Simulation summary

Task: estimate the PET-OMat-S (machine-learned potential) result for ordered Ge0.75Si0.25O2 in C2/m.
Answer: volume 9.3 Å³/atom

Task: estimate the GGA-PBE result for a free-standing 2D crystal of HfPbTe2Se2.
Answer: mean distance to the nearest neighbour 2.766 Å, height between the outermost atoms 3.622 Å, lattice constant a 3.828 Å, lattice constant b 7.345 Å and mean distance from the Pb site to its 6 nearest neighbours 3.122 Å